Computed values

* hydroxylated α-Al2O3(0001), with 15.3 bridging OH per nm², reaction O-AlMeCl* + O3 → O-AlCl(OOOMe)* (oxidant's insertion; following O-H* + AlMe2Cl → O-AlMeCl* + CH4; the grafted Al is bonded to one O and two OH of the surface), 1.37 nm² cell: HSE06-D3(BJ)//r2SCAN+rVV10 (remark: not checked against measurements) reaction energy relative to the separated reactants -3.53 eV, E(product, best site found) − E(separated reactants) -3.68 eV
* HfZrO4 in Pc, Al on Zr's site next to N on O's site, polar orthorhombic phase, Hf and Zr in alternate (001) planes, charge +1, spin 1/2, on the O site with 1 Hf and 2 Zr at a mean 2.11 Å, about C1 symmetry, nucleus: O with 1 Al at 1.92 Å and 2 Hf at 2.06 to 2.13 Å, 2.68 Å from the atom with the most spin: PBEsol on HSE06 geometries isotropic hyperfine interaction with the oxygen-17 nucleus -4.36 MHz, electron–nuclear dipolar coupling constant T for ¹⁷O (A∥ = A_iso + 2T) -3.75 MHz, ¹⁷O nuclear quadrupole coupling e²Qq/h 1.69 MHz, integrated spin magnetization in the atom's Voronoi volume 0.023 electrons
* amorphous HfF4, reaction Hf(OCH3)3* + F* + Si(CH3)3(OCH3)(g) → Hf(OCH3)4* + SiF(CH3)3(g) at a top Hf atom (originally bonded to 6 F), 1.39 nm² cell: r2SCAN+rVV10 (remark: not checked against measurements; a state may be metastable; one site of one small amorphous model) reaction energy of ligand uptake -0.04 eV
* wurtzite AlN in P63mc, Sc on Al's site next to interstitial N, charge -1, atom: Al with 5 N at 1.88 to 1.93 Å, 1.9 Å from the defect: HSE06 ΔSCF on r2SCAN geometries (remark: such values missed their lab check, which had only other elements) Al 2p BE shift vs. pristine crystal -0.85 eV
* penetration of atomic boron into the aluminum-terminated (100) surface of NiAl, 1.5 B atoms/nm², from its most stable site up to 2.15 Å deep to that 2.15 to 4.3 Å deep: rev-vdW-DF2 (remark: not checked against measurements; a host atom moved far off its site; metastable, as a structure with a displaced host atom lies lower; run without spin, though it may be magnetic; a lower route may have been missed) energy barrier for the entire pathway, neglecting zero-point vibrational energy 0.87 eV, ZPE-corrected barrier minus uncorrected barrier 0 eV, pre-exponential factor k_0 of the rate coefficient at 300 °C 5.6e+12 s⁻¹
* nickel monogermanide (NiGe) in Pnma, #62, MnP-type structure, axes b < a < c, in shear on (101) along [010], other stresses relaxed: r²SCAN modulus of rigidity at low strain 98 GPa
* 2H-phase MoTe2 (P63/mmc) with 6.25% substitution of Br for Te (dopant density 1.6×10²¹ cm⁻³), bulk layered crystal, periodic array of neutral dopants, at the undoped r2SCAN+rVV10 lattice, a competing form, site symmetry 3m: r2SCAN+rVV10 (remark: not checked against measurements) energy relative to the preferred form with site symmetry m 0.06 eV, average first-shell distance around bromine 2.656 Å, shift of Br away from its nominal lattice site 0.11 Å
* tetragonal HfO2:S (P42/nmc), 1.56% anion-site substitution, stress-free, Hf32O63S cell: r²SCAN (remark: the same calculation in r2SCAN+rVV10 missed its lab check; the tetragonal cell is distorted, and is tetragonal only on average; the cell is held, and may deform if free; functionals disagree widely) ε_r^S (static, mean) 34.5, lowest principal static κ at fixed strain 14.8, intermediate principal low-frequency dielectric constant at constant strain, ionic plus electronic 22.4, largest principal static dielectric constant at fixed strain 66.3
* missing oxygen atom near the interface of o-Hf0.5Zr0.5O2(100) on a-SiO2, 0.6 Å into the amorphous SiO2 from interface 1, total charge +2, reaction: H in the O vacancy + H on a nearby anion → the vacancy + H2: HSE06 (remark: one path at one site in one model; the climb out of an intermediate well exceeds this barrier; more than one step, with one saddle converged; the products have a lower arrangement; not checked against measurements) energy of the transition state relative to the final state 0.53 eV
* thermal ALD of TiSi2 on Si/Ti-terminated C54-TiSi2(131) (axes a < b < c) from Ti(N(CH3)2)3Cp, then SiH2Cl2, doses: 10 Pa for 2 s then 100 Pa for 10 s, with 5 s purges: a mean-field microkinetic model on RPBE//rev-vdW-DF2 (worse than guessing on published processes) (remark: this model missed its lab check; the precursor already loosens a ligand as it lands; the model has no sink for the precursor's carbon, so any that stays limits growth; saturation is unsure, as dense layers rebuild the surface; no growth of TiSi2; that may be false, as this functional puts deposition too far uphill) net Si deposition per ALD cycle at 100 °C 0.00 atoms/nm², net Ti deposition per ALD cycle at 100 °C 0.00 atoms/nm², net Si deposition per ALD cycle at 200 °C 0.00 atoms/nm², net Ti deposition per ALD cycle at 200 °C 0.00 atoms/nm², net Si deposition per ALD cycle at 300 °C 0.00 atoms/nm², net Ti deposition per ALD cycle at 300 °C 0.00 atoms/nm²
* CH3CH(a) → CH3(a) + CH(a), Ti5Si3(0001), Si/Ti termination: harmonic transition-state theory on r2SCAN+rVV10//rev-vdW-DF2 (remark: the same calculation in rev-vdW-DF2 missed its lab check on barriers; run without spin, with rev-vdW-DF2's change with spin added; the program warned about an electronic state) decadic logarithm of the forward rate coefficient in s⁻¹ at 200 °C 2.2, decadic logarithm of the forward rate coefficient in s⁻¹ at 300 °C 4.3, decadic logarithm of the forward rate coefficient in s⁻¹ at 400 °C 5.9, log10 of the reverse reaction rate per site in s⁻¹ at unit coverages and 300 °C -5.0
* C diffusion toward the bulk at the (111) face of Ni in its ferromagnetic state, 2.1 C atoms/nm², from its most stable site up to 2.15 Å deep to that 2.15 to 4.3 Å deep: RPBE + harmonic transition-state theory on rescaled rev-vdW-DF2 geometries and vibrations (remark: the same calculation in rev-vdW-DF2 missed its lab check) rate constant at 200 °C expressed as log₁₀(k/s⁻¹) -9.1, rate constant at 300 °C expressed as log₁₀(k/s⁻¹) -5.3, rate constant at 400 °C expressed as log₁₀(k/s⁻¹) -2.6